Computed values

| compound | system | method | remark | In 3d XPS binding energy shift vs. the mean over In atoms in the defect-free film [eV] |
|---|---|---|---|---|
| a-InGaZnO₄ (cooling rate 270 K/ps) | In atom (neighbours O at 2.12, 2.14, 2.16, 2.17 and 2.17 Å; nearest metal In at 3.02 Å), defect-free quenched configuration #2 | HSE06 ΔSCF on r²SCAN geometries | not checked against measurements; a learned potential made the glass | 0.23 |